Computed values

PBEsol run on Nb8MoW in P-1 finished: density = 9.969 g/cm³, mean distance to the nearest neighbour = 2.774 Å, lattice constant a = 5.385 Å, lattice constant b = 5.390 Å, lattice constant c = 6.450 Å, mean distance from Mo to its 8 nearest neighbours = 2.774 Å
HISS run on Zn4SSeTe2 in R3m finished: calculated smallest direct gap = 1.743 eV
PBEsol run on LiBaInSb2 in I-4m2 finished: lowest optical phonon at the zone centre (negative if imaginary) = 60.63 cm⁻¹
HISS run on V5Au in Cmmm finished: volume = 14 Å³/atom
PET-OMat-S (machine-learned potential) run on BaZn3Ga in I4mm finished: volume = 23 Å³/atom
MACE-MPA-0 (machine-learned potential) run on PtIn2 in Fm-3m, +1.5% axial strain in the [110] direction finished: energy relative to the unstrained cell = 1.258 meV/atom, uniaxial stress, positive in tension = 1.204 GPa
PET-MAD-S 1.6 (machine-learned potential) run on TaW3Mo2 in Cmm2 finished: shear modulus (Hill average) = 102.9 GPa, Young's modulus (Hill average) = 263.3 GPa, Poisson's ratio (Hill average) = 0.280, longitudinal speed of sound in a polycrystal = 4.614 km/s, transverse speed of sound in a polycrystal = 2.551 km/s, elastic Debye temperature = 334.6 K
PET-MAD-S 1.6 (machine-learned potential) run on BaCdGa3 in I-4m2 finished: shear modulus (Hill average) = 31.42 GPa, Young's modulus (Hill average) = 76.79 GPa, elastic constant C11 = 80.53 GPa, elastic constant C12 = 23.77 GPa, elastic constant C13 = 32.13 GPa, elastic constant C33 = 77.63 GPa